Simulation summary

## low-density amorphous InGaZnO4 (4.75 g/cm³), O atom (of a hydroxyl; neighbours Zn at 2.09 Å (which has 4 O), Zn at 2.11 Å (4 O), In at 2.26 Å (6 O); H at 0.975 Å; 0.98 Å from the defect) at interstitial H (charge +1; as a hydroxyl; nearest metals Zn at 2.4 Å, In at 2.5 Å, Zn at 2.6 Å, Ga at 3.3 Å and Ga at 3.7 Å), 1 eV broadening, energies calibrated against the measured ZnO peak
r2SCAN with a full core hole results
remark: not checked against measurements; a learned potential made the glass
O K-edge XANES peak height (absolute cross section, peak 1 of 3): 1.46 Mb
O K-edge absorption cross section at the 2nd of 3 peaks: 1.51 Mb
O K-edge absorption cross section at the 3rd of 3 peaks: 0.65 Mb